Calculated properties

AuMn₃N [Pm3̄m] by r2SCAN (remark: the magnetic order is undecided) → lead of parallel spins over the best other order 2 meV per magnetic atom
CrO₆RuSr₂ [Cmc2₁] by r²SCAN+U → lead of parallel spins over the best other order -270 meV per magnetic atom
BaMnNO [P4/nmm] by r2SCAN → lead of parallel spins over the best other order -102 meV per magnetic atom
Cl₂Fe₂O [Fddd] by r²SCAN+U → lead of parallel spins over the best other order -50 meV per magnetic atom
CrLiO₄Tc [Cmc2₁] by r²SCAN+U (remark: the magnetic order is undecided) → lead of parallel spins over the best other order -113.8 meV per magnetic atom
F₅Mn₂ [P2₁] by r²SCAN+U+rVV10 → lead of parallel spins over the best other order 1.7 meV per magnetic atom
VIrSi [Pnma] by r2SCAN → lead of parallel spins over the best other order -110 meV per magnetic atom
CrCuF₆ [R3̄] by r²SCAN+U → lead of parallel spins over the best other order -136 meV per magnetic atom
CuFeMnS₄Tl₂ [P4₂22] by r²SCAN+rVV10 → lead of parallel spins over the best other order -312.2 meV per magnetic atom
Co₂Mn [I4/mmm] by r2SCAN → lead of parallel spins over the best other order 263.2 meV per magnetic atom
MnFeAsO6 [P-421m] by r²SCAN+U → lead of parallel spins over the best other order -45 meV per magnetic atom
Mn5O8 [C2/m] by r2SCAN → lead of parallel spins over the best other order -42.4 meV per magnetic atom
Co₄O₅Zn [I4̄] by r²SCAN+U → lead of parallel spins over the best other order -64 meV per magnetic atom
β-Cl₃Ti by r²SCAN+U+rVV10 → lead of parallel spins over the best other order -233.4 meV per magnetic atom
O₄OsRbSr [P4/nmm] by r2SCAN → lead of parallel spins over the best other order -160 meV per magnetic atom
BrFeO [Pca2₁] by r²SCAN+U+rVV10 → lead of parallel spins over the best other order -197.3 meV per magnetic atom